According to DFT-r2SCAN, the (001) surface of Ta4Nb (space group I4/m) (9.8 Å film) has a mean density of states in a window of roughly ±0.2 eV centred on EF of 0.775 states/eV per atom.